DFT-PBEsol run on In4GaAs5 (space group Imm2) finished: min. optical phonon freq. at Γ (imag. as negative) = 44.47 1/cm
hybrid DFT (HSE06) run on Sr4N2HCl (space group R-3m) (remark: doubtful) finished: mh* (harmonic average over directions) = 3.239 m_e
DFT-PBEsol run on Ta4W (space group R-3m), at the lattice parameters of V4W finished: min. optical phonon freq. at Γ (imag. as negative) = 171.9 1/cm
DFT (r2SCAN) run on TaNbW2C3 (space group R3m) finished: N(E) within ~0.2 eV of EF = 0.424 states/eV per atom
hybrid DFT (HSE06) run on MgCN2 (space group R-3m) finished: cell volume per atom = 7.0 Å³ per atom
TASK run on Al5N2PAs2 (space group R3m) finished: electron effective mass = 0.23 m_e
OFR2 run on Pt2CuAl4 (space group P4/mmm) finished: N(E) within ~0.2 eV of EF = 0.297 states/eV per atom
DFT (LDA) run on Hf2PtSe3STe2 (space group Cm) (remark: doubtful: the gap is so narrow that the bands may be crossed or inverted) finished: calculated band gap Eg = 0.10 eV